Formula, Symmetry, Method, Remark, Result
Li2SmTmSe4, "P2/m, no. 10", DFT-r2SCAN, 4f levels left out, energy above the ground-state hull 5 meV atom⁻¹; mass density 5.78 g/cc
SrAuIn, "P-62m, no. 189", DFT-r2SCAN, -, electric field gradient Vzz at Sr 2.23 ×10²¹ V/m²; quadrupole asymmetry parameter for strontium 0.95; Sr quadrupolar coupling magnitude 16.4 MHz; Sr NQR frequency ν_NQR (highest line) 2.53 MHz; electric field gradient Vzz at In 2.01 ×10²¹ V/m²; quadrupole asymmetry parameter for indium 0.36
strontium pyrotantalate, "Cmcm, no. 63", r²SCAN shifted to the HSE06 gap, -, refractive index na at 589 nm 2.02; nb(589 nm) 2.01; refractive index along the c axis at 589 nm 2.06
Y2Ni6SiB, "R-3m, no. 166", DFT-r2SCAN, -, g(EF) 0.70 per eV per atom